Ru(0001)-(1×1)-H with H in all fcc hollows, N atom (in C6H19N2Si, which has no bond to the surface; bonded to 2 C and Si) of reacted SiMe2(NMe2)2 (turned into C6H19N2Si (with H from the slab, with no bond to the surface)), adsorption density 0.99 nm⁻² by RPBE ΔSCF on r²SCAN+rVV10 geometries (remark: not checked against measurements; other products may be lower; the hole is probably overscreened in this small cell; a charge-transfer final state, so the main line may lie higher) → N 1s core-level shift (CLS) referenced to N with 2 C and one Si as neighbors in the free SiMe2(NMe2)2 molecule, with the adsorbate-free substrate's work function added 1.54 eV
amorphous oxide of In and Zn in the atomic ratio 1:5, O atom (bonded to 3 Zn; to 4 Zn without the defect; 1.61 Å from the defect) at interstitial H (charge -1; as a hydroxyl; nearest metals Zn at 2.3 Å, Zn at 2.3 Å, Zn at 2.6 Å, Zn at 2.7 Å and Zn at 2.9 Å) by r2SCAN (remark: such values missed their lab check; a learned potential made the glass; it may ionize in a larger cell; metals trap two of the electrons, and in HSE06 such forms are almost never as stable as charge +1; the sign means little, as η is near 1) → C_Q (e²qQ/h) of ¹⁷O 3.38 MHz, electric field gradient asymmetry parameter 0.95
amorphous oxide of In and Ga in the atomic ratio 1:2, Ga atom (bonded to 4 O; 3.57 Å from the defect) at an O vacancy holding one H (charge -1; as H on metal; the missing O was bonded to 1 In and 3 Ga; nearest metals In at 2.0 Å, Ga at 2.1 Å, Ga at 2.2 Å, Ga at 2.4 Å and Ga at 3.2 Å) by r2SCAN (remark: such values missed their lab check; a learned potential made the glass; metals trap two of the electrons, and in HSE06 such forms are almost never as stable as charge +1) → ⁷¹Ga quadrupolar coupling constant C_Q 16.9 MHz, electric field gradient asymmetry parameter 0.71
gaseous AgH, name: silver monohydride by ωB97X-D3(BJ) → zero-point vibrational energy 0.110 eV, harmonic vibrational frequency 1778 1/cm
orthorhombic copper(II) sulfide (space group Cmcm, orthorhombic), relaxed using the r2SCAN functional, a the shortest axis and c the longest by r2SCAN → resistivity–mean free path product for transport along a, constant-λ approximation 15.4 ×10⁻¹⁶ Ω m², resistivity–mean free path product for transport along b, constant-λ approximation 15.6 ×10⁻¹⁶ Ω m², ρλ along the c axis at constant λ 126 ×10⁻¹⁶ Ω m², resistivity × mean free path (constant MFP, based on direction-averaged conductivity) 22.0 ×10⁻¹⁶ Ω m²
amorphous oxide of In and Zn in the atomic ratio 1:3, Zn atom (neighbours O at 1.92, 1.93 and 2.03 Å; nearest metal Zn at 2.59 Å; 1.8 Å from the defect) with the most spin in its sphere at an O vacancy (charge +1; the missing O was bonded to 2 In and 2 Zn; nearest metals Zn at 1.8 Å, Zn at 2.3 Å, In at 2.4 Å, In at 2.6 Å and Zn at 2.8 Å) by r2SCAN (remark: not checked against measurements; a learned potential made the glass; it may ionize in a larger cell; the isotropic part lacks core polarization; this form is never the stable one in HSE06) → isotropic value of the ⁶⁷Zn hyperfine A tensor 320 MHz, principal ⁶⁷Zn hyperfine coupling constant of smallest magnitude 311 MHz, zinc-67 principal hyperfine parameter A of intermediate magnitude 312 MHz, principal value of A(⁶⁷Zn) with the largest magnitude 337 MHz
a-In–Ga–Zn–O with cation ratio In:Ga:Zn = 1:4:1, In atom (bonded to 5 O; 3.87 Å from the defect) at an O vacancy (charge 0; the missing O was bonded to 3 Ga; nearest metals Ga at 1.5 Å, Ga at 1.7 Å, Ga at 2.3 Å, Ga at 3.1 Å and Zn at 3.1 Å) by r2SCAN (remark: not checked against measurements; a learned potential made the glass; with the core hole its sign may differ) → In 1s XPS binding energy shift (initial-state approximation) referenced to the mean of all In sites in the defect-free film 0.42 eV, In 1s binding energy shift in the initial-state approximation, relative to the same atom without the defect 0.19 eV
GaN(10$\bar{1}$0) fully covered with Ga-NH$_2$ and N-H groups (one NH$_2$ per top Ga, one H per top N), O atom (in ClMoO2; bonded to Mo; accepting an H bond from N) of the adsorbed product of the step N-H* + MoO2Cl2 → N-MoO2Cl* + HCl, adsorption density 1.01 nm⁻² by PBEsol ΔSCF on r²SCAN+rVV10 geometries (remark: its lab check passed, but had no case like this; the product may have lower forms) → O 1s core-level binding energy (CLBE, from the surface's pre-adsorption vacuum level, aligned to one measured peak) 534.36 eV
H-passivated Ge(111) (one H per top-layer Ge), recoil ejection of GeH from the surface, COM kick to GeH along the outward normal, 3 Ge-Ge bonds to slab, group's Ge at depth 1.55 Å from topmost atom, A$_{cell}$ = 1.25 nm², T = 0 K by RPBE on r²SCAN geometries (remark: the same calculation in r2SCAN missed its lab check on differences between elements' cohesive energies) → ΔE for removal of neutral GeH to infinity (all atoms frozen) 4.57 eV
Si$_4$O$_5$N$_2$/Si(001), Si atom (bonded to 3 O at 1.61 to 1.63 Å and 1 N at 1.71 Å; 5.3 Å into the amorphous Si4O5N2 from the interface) in a stack by HSE06 (remark: one small model of the interface) → q_Si (IAO, ground state) 1.74 e
Si–C scission (cluster: SiF$_3$-CH$_3$, model for: low-k OSG, etchant: aq. NH$_2$O⁻), microsolvated by 3 extra waters, 1 mol/L etchant, associative route by LC-ωPBE-D3(BJ)/SMD//B3LYP-D4 (remark: this method missed its lab check; the change with temperature is unreliable) → common logarithm of the transition-state theory (TST) rate per bond per second in 1 molar etchant at 80 °C -6.2
substitutional Hf at the Mo site 2.4 Å below the Si-terminated (10$\bar{1}$1) surface of hexagonal MoSi$_2$ by rev-vdW-DF2 (remark: this method missed its lab check on pure metals) → substitutional energy of Hf at the Mo site (μ_Hf and μ_Mo from the pure solids) 0.39 eV, segregation energy relative to the equivalent site 4.6 Å below the surface (negative if this site is favored) 0.23 eV
Zr$_5$Sn$_3$C (space group P6$_3$/mcm, hexagonal), cell and coordinates from the r²SCAN meta-GGA by r2SCAN → average carrier speed at the Fermi level 3.08 ×10⁵ m/s
Ga⁻ + S channel of DEA to gaseous GaS by PBE0-D3(BJ)//ωB97X-D3(BJ) (remark: not checked against measurements; an atom's spin-orbit lowering may be too small) → thermodynamic threshold (T = 0 K) 3.28 eV
monoclinic hafnium oxide, Al on the Hf site ($\mathrm{Al_{Hf}}$), q = +1 by PBEsol → Al–O distance (7th nearest O atom) 2.74 angstrom
amorphous InGaZnO$_4$ generated with a cooling rate of 270 K/ps, In atom (bonded to 5 O; to 6 O without the defect; 2.53 Å from the defect) at an O vacancy holding two H (charge 0; as two H on metals; the missing O was bonded to 2 In and 2 Ga; nearest metals Ga at 1.8 Å, In at 2.1 Å, Ga at 2.4 Å, In at 2.5 Å and In at 3.6 Å) by HSE06 on r²SCAN geometries (remark: such values missed their lab check, which had only other elements; a learned potential made the glass) → ¹¹⁵In nuclear quadrupole coupling constant (C_Q) -176 MHz
otherwise H-covered Si(110), reaction Br* + H* → HBr(g) (recombinative desorption) at two bonded surface atoms (Si-Br and Si-H), 1.25 nm² cell by r²SCAN+rVV10 (remark: not checked against measurements) → reaction energy to the separated products 3.17 eV, E$_{rxn}$, adsorbed final state, no desorption 2.81 eV, ΔE$_{des}$ of the gaseous product 0.36 eV
cleavage of the In–As bond by HF in water for the In(OH)$_2$(H$_2$O)-AsH$_2$ cluster model of InAs, microsolvated by 3 additional H2O, etchant at 1 M, associative route (new group binds the metal first), not the lowest identified by ωB97M-V/SMD//B3LYP-D4 (remark: this method missed its lab check; the metal has fewer neighbors than in many solids, so may react far more easily than its film; the metal may hold too few waters; ωB97M-V's barriers on metals are below measured ones) → activation free energy at 25 °C (largest rise from the reactants or any earlier minimum) 101.8 kJ/mol
gaseous CH2OMe, name: methoxymethyl radical by ωB97M-V//ωB97X-D3(BJ) → AIE 6.94 eV
a-In–Ga–Zn–O with cation ratio In:Ga:Zn = 1:1:2, Zn atom (neighbours O at 1.92, 1.94 and 1.96 Å; nearest metal Zn at 2.75 Å; 1.72 Å from the defect) at an O vacancy (charge +1; the missing O was bonded to 2 In and 2 Zn; nearest metals Zn at 1.7 Å, In at 2.3 Å, In at 2.8 Å, Zn at 3.1 Å and Ga at 3.1 Å) by LAK on r²SCAN geometries (remark: not checked against measurements; a learned potential made the glass; it may ionize in a larger cell; the isotropic part lacks core polarization; this form is never the stable one in HSE06) → isotropic value of the ⁶⁷Zn hyperfine A tensor 195 MHz, principal ⁶⁷Zn hyperfine coupling constant of smallest magnitude 185 MHz, zinc-67 principal hyperfine parameter A of intermediate magnitude 187 MHz, principal value of A(⁶⁷Zn) with the largest magnitude 215 MHz
metal-to-metal interface of bcc Mo(110) with an interfacial H dose of 3.6 × 10¹⁴ at/cm², stacking from bottom to top, close-packed rows parallel by r²SCAN + Landauer transport (remark: this method missed its lab check on sharp joins of pure metals; an idealized interface) → area-normalized resistance 0.107 fΩ m², average probability of electron reflection 11.0 %, area-normalised Landauer conductance, G/A 1.029 ×10¹⁵ S/m²
Si$_{27}$C$_{18}$O$_{45}$H$_{54}$ supercell representing low-k OSG (SiCOH) with 2 terminal methyls per 3 Si, one Kr atom, at the migration bottleneck of one glass model, centred 1.78 Å from the nearest atom before gas insertion, tightest contact 2.72 Å from guest Kr to host H by rev-vdW-DF2 on r²SCAN+rVV10 geometries (remark: not checked against measurements; the glass is a bond-switching model; one of the path's saddles is unconfirmed, so the barrier may be too low) → activation energy of permeability (peak of the lowest-barrier path across the glass, gas-phase reference) 0.35 eV, diffusion barrier (highest point on the lowest-barrier path through the glass, relative to the lowest-energy site) 0.56 eV
EI fragmentation NbF$_5$(OH$_2$) + e⁻ → [H$_2$O]⁺ + NbF$_5$ + 2e⁻ (gas phase) by PBE0-D3(BJ)//ωB97X-D3(BJ) (remark: not checked against measurements) → thermodynamic threshold (T = 0 K) 13.13 eV
amorphous Ga-Zn oxide (Ga:Zn = 1:5), O atom (bonded to 4 Zn; 3.56 Å from the defect) at interstitial H (charge +1; as a hydroxyl; nearest metals Zn at 2.4 Å, Zn at 2.4 Å, Zn at 2.6 Å, Zn at 2.8 Å and Zn at 2.8 Å) by r2SCAN (remark: such values missed their lab check; a learned potential made the glass; includes a lasting rearrangement of the glass) → C_Q (e²qQ/h) of ¹⁷O -3.96 MHz, electric field gradient asymmetry parameter 0.65